DFT results

DFT (PBEsol) run on Ni2Ca [#194] finished: density of states within about 0.4 eV of the Fermi level = 0.923 states/eV per atom
DFT (r2SCAN) run on beta-zinc molybdate, Mn substitutional on Mo, 1/4 substitution finished: substitution energy = 4.39 eV
DFT (LDA) run on In3AlCu2Au2Te8 [#5] (remark: doubtful: it includes the strain energy of another functional's geometry) finished: energy of formation = -0.12 eV/atom
optB88-vdW run on SnCuSb [#156], neutral Sb-site vacancy, 27-site supercell finished: density of states within about 0.4 eV of the Fermi level = 0.411 states/eV per atom
hybrid DFT (HSE06) run on Ga3CuEu(100) surface [#107], d_slab = 4.2 Å (remark: not the ground state; doubtful: it includes the strain energy of another functional's geometry) finished: surface energy = 1.00 J/m2
DFT (r2SCAN) run on Al2NbTi5C4 [#156], neutral Ti antisite on the Al site (next to 6 Al, 3 Nb and 3 Ti), 48-site supercell finished: mean outward shift of the defect site's first shell of neighbours = 0.012 Å, largest shift of a host atom = 0.039 Å
DFT (r2SCAN) run on Zn8S4Se3Te [#25], neutral Zn-site vacancy (site 4 of 5), 32-atom cell, μ_i = μ_i(pure element) finished: defect formation energy = 3.85 eV
PET-MAD-S 1.6 (machine-learned potential) run on Ir2Y3Mg(101) surface [#123], d_slab = 9.9 Å finished: surface energy = 1.60 J/m2